Calculated properties

Ga₂In₂S₂TeSe (P31m)
functional: PBE+D3(BJ)
energy of mixing from InGaSSe and InGaSTe in the P-6m2 structure: 0.732 meV/atom